DFT results

Q: What does HSE06 give for the (0001) surface of BaIn2P2 [P63/mmc] (ending in In over P, from the bulk band edges)?
A: The conduction band minimum below the vacuum level is 3.71 eV.